DFT results

Crystal & Space group & Method & Calculated band gap E$_{g}$ [eV] \\
\hline
MoCu5 & P-62m & LDA & 0.00 \\